First-principles data

* Ag2ZnSiS4 (I-4), on the lattice of Ag2ZnGeS4: HSE06 computed E$_{gap}$ 2.7 eV [lab value: unstrained Ag2ZnSiS4 (monoclinic, Pc): band gap = 3.28 eV (direct)]
* rhombohedral PbGeSi$_6$ (R3m, no. 160): r2SCAN (remark: doubtful: the gap is so narrow that the bands may be crossed or inverted) computed E$_{gap}$ 0.1 eV